DFT results

HISS gives the (010) surface of Sr4SbBr5 [C2/m] (6.9 Å film) a calculated direct band gap of 0.988 eV. r2SCAN+SOC predicts that a (100)-oriented surface of tetragonal zirconium monosulfide (ZrS) [P4/nmm, no. 129] (12.5 Å thick film) has a calculated bandgap of 0.0 eV. In experiments on bulk ZrS (NaCl type, Fm-3m), the band gap is 0 eV (a metal, no gap). HSEsol gives a neutral O interstitial in Ti6Sn2O [P-3m1] (27-atom cell) a D(E) averaged from about 0.4 eV below to about 0.4 eV above E$_{F}$ of 0.522 states/eV per atom. DFT (r2SCAN) predicts that monoclinic Li$_{17}$CoO$_{18}$ [Cm, no. 8] (closely spaced impurity pair) has a net spin magnetization integrated over the cell of 4 Bohr magnetons and a largest on-site spin moment of 1.759 Bohr magnetons. hybrid DFT (HSE06) gives the (100) surface of Ru5Rh [C2/m] (4.7 Å film) a WF of 4.5 eV. WC predicts that Br$_{O}$ in tetragonal magnesium aluminum oxide (MgAl$_{2}$O$_{4}$) [I4$_{1}$/amd, no. 141] (1 of 16 replaced) (remark: doubtful: it includes the strain energy of another functional's geometry) has an energy of substitution of 8.1 eV. hybrid DFT (HSE06) gives neutral H$_{i}$ in monoclinic Sb$_{3}$O$_{4}$Cl [P2/c, no. 13] (32-atom supercell, referenced to the pure elements) (remark: doubtful: it includes the strain energy of another functional's geometry) a formation enthalpy of 1.6 eV. DFT (r2SCAN) predicts that a (100)-oriented orthorhombic TaPd$_{2}$ surface [Immm, no. 71] (5.7 Å thick film) has a WF of 4.4 eV. DFT (r2SCAN) predicts that Rh8Al7Sb [Cmmm] (middle pair) has a closest separation of the Sb atom pair of 4.142 angstrom. DFT (PBEsol) predicts that a (001)-oriented surface of orthorhombic silver(I) nitrate (AgNO$_{3}$) [P2$_{1}$2$_{1}$2, no. 18] (5.1 Å thick film) has an ionisation energy of 6.7 eV. hybrid DFT (HSE06) gives Zn$_{Cu}$ in rhombohedral Ag$_{3}$CuO$_{2}$ [R$\bar{3}$m, no. 166] (1 of 4 replaced) a calculated max. energy gap near E$_{F}$ of 0.750 eV and a calculated HOMO-LUMO gap of 0.000 eV. hybrid DFT (HSE06) predicts that a (110)-oriented monoclinic Sc$_{3}$MoN$_{4}$ surface [P2/c, no. 13] (7.9 Å thick film) has a calculated direct band gap of 0.683 eV. SOGGA gives Sb$_{Ge}$ in tetragonal Ta$_{2}$V$_{2}$GeSi [P4mm, no. 99] (1 of 4 replaced) a D(E) averaged from about 0.4 eV below to about 0.4 eV above E$_{F}$ of 0.631 states/eV per atom. SevenNet-l3i5 (machine-learned potential) gives tetragonal La$_{2}$Pd$_{2}$Sn [P4/mbm, no. 127] a lowest zone-center optical phonon frequency (negative if imaginary) of 36.81 1/cm. MS0 predicts that the (100) surface of AlZrTaO6 [P42nm] (4.7 Å film) has an electron affinity (EA) of 3.7 eV. rev-vdW-DF2 predicts that a sheet of BiSb3S2Te4 [Pm] (1 layer) (remark: doubtful) has an ionisation energy of 5.3 eV.